First-principles data

r²SCAN gives D019 Ti3Sn in P63/mmc a density of states within about 0.4 eV of the Fermi energy of 1.108 states/eV per atom. HSE gives the (100) NbCs2SeCl5 surface in I4mm, #107 (7.3 Å film) a theoretical smallest valence-to-conduction band gap at the same k-point of 2.985 eV. DFT-LDA predicts that the (100) surface of CuBiS2 in Fdd2 (3.8 Å film) has an ionization energy of 4.66 eV. HISS gives a free-standing 2D crystal of InGeS3 an ionization energy of 7.21 eV. GGA-PBEsol gives Au5Hf in C2/m, #12 a density of states within about 0.4 eV of the Fermi energy of 0.430 states/eV per atom. HSE predicts that a Si-for-Ti substitution (SiTi) (12-fold site) in Ti5Se4 in I4/m, #87 (1 in 15) has a density of states within about 0.4 eV of the Fermi energy of 0.445 states/eV per atom. GGA-PBEsol gives Sr substituting for Ba in BaO in P42/mnm (1 in 16) a substitution energy E_sub of -0.19 eV. r2SCAN+rVV10 gives the (010) surface of CsPbAs in R3m (15.3 Å film) an E_vac − E_CBM of 2.42 eV. MACE-MPA-0 (machine-learned potential) predicts that the (101) NiTi2 surface in I4/mmm, #139 (14.2 Å film) has a γ_surf of 2.23 J m-2. PET-OMat-S (machine-learned potential) gives the (110) surface of MoCo2Al in Fm-3m (8.2 Å film) a γ_surf of 1.95 J m-2. r²SCAN predicts that Nb5Ru3 in P4/mmm has a lattice constant a of 3.182 Å and a c-axis lattice parameter of 12.92 Å. DFT-LDA gives a neutral O vacancy (VO) (site 2 of 4) in SnZnO3 in Pnc2, #30 (40-atom cell, from the pure elements) (remark: doubtful: it includes the strain energy of another functional's geometry) a formation energy of 3.79 eV.